formula & space group & system & theory & remark & result & experimental value \\
\hline
CrSbF6 & R-3 & - & OFR2 & - & magnetic moment per atom 0.38 μB/atom & - \\
rhodium metal & P6_3/mmc & ε_biax = +1% in the (0001) plane & r2SCAN & - & phonon-limited in-plane resistivity ρab at 300 K 9.210 μΩ cm; phonon resistivity ρph parallel to c at T = 300 K 8.395 μΩ cm; λe-ph 0.481; electron mean free path λ (300 K) 5.158 nm & unstrained Rh (Fm-3m): resistivity 4.3 μΩ cm (273 K, residual resistivity subtracted), resistivity 4.35 μΩ cm (near 273 K (temperature printed as 237 K)), electron–phonon coupling constant 0.27 (empirical, from tunnelling, Tc and specific heat) \\
Gd3ScO & Pm-3m & - & HISS & not the ground state & V/N 24.7 Å³ per atom & - \\
HfNi6Al & P4/mmm & - & r2SCAN+SOC & - & mean density of states in a window of roughly ±0.2 eV centred on EF 0.723 states/eV per atom & - \\
NiZrF6 & Fm-3m & ε_biax = -0.75% in the (001) plane & PBEsol+DMFT & - & largest persistent d-electron local moment in the paramagnet 1.929 μ_B; maximum equal-time d-shell moment 1.948 μ_B & - \\
Na3WO3F3 & R3 & - & PBEsol & doubtful & hole effective mass (harmonic mean over directions) 9.263 m0 & - \\
Sr2HgI4 & R-3m & - & vdW-DF2 & - & elastic constant C33 10.63 GPa; elastic constant C44 3.85 GPa; Poisson's ratio (Hill) 0.278 & - \\
Ni4PdPt3 & I4/mmm & - & PBEsol & without LO-TO splitting & top zone-centre optical mode 269 cm^-1 & - \\
Sc3Ru2Cu & Cmmm & - & PBEsol & - & lowest optical phonon frequency at Γ (imaginary shown as negative) 97.94 cm^-1; λe-ph 0.201; electron mean free path λ (300 K) 16.04 nm & - \\
Ba3OS2 & P-3m1 & - & LDA & - & low-frequency dielectric constant 31.3 & - \\
ordered Hf0.25Ti0.75Zn & I4/mmm & - & PBEsol+SOC & - & mean density of states in a window of roughly ±0.4 eV centred on EF 0.944 states/eV per atom & - \\
B3N2P & I-4m2 & under uniaxial strain of -2.4% in the [110] direction & r2SCANh & - & theoretical direct band gap 2.491 eV & - \\
β-zirconium molybdate & - & under uniaxial strain of -0.75% in the [001] direction & PBEsol & without LO-TO splitting & top zone-centre optical mode 1003 cm^-1 & - \\
TiNbSb & I4mm & - & r2SCAN & - & V/N 18.6 Å³ per atom & - \\
AlGaTe3 & Cc & ε_biax = +2% in the (100) plane & LDA & without LO-TO splitting & top zone-centre optical mode 334 cm^-1 & - \\
RbBaHgSb & F-43m & - & r2SCAN & - & theoretical bandgap energy 1.08 eV & - \\